formula & system & theory & remark & initial-state zinc 1s core-electron binding energy minus its mean value in the film without defects [eV] & initial-state ΔBE(Zn 1s) vs. the same atom without the defect [eV] \\
\hline
amorphous In-Ga-Zn oxide (In:Ga:Zn = 3:1:2) & Zn atom (bonded to 4 O; to 5 O without the defect; 3.88 Å from the defect) at an O vacancy (charge +2; the missing O was bonded to 2 In, 1 Ga and 1 Zn; nearest metals In at 2.1 Å, In at 2.3 Å, Ga at 2.4 Å, Zn at 2.9 Å and Ga at 3.3 Å) & DFT (r2SCAN) & not checked against measurements; a learned potential made the glass; includes a lasting rearrangement of the glass; without the cell's charged background, about 0.2 eV higher per unit of positive charge; with the core hole its sign may differ & -0.06 & -0.18 \\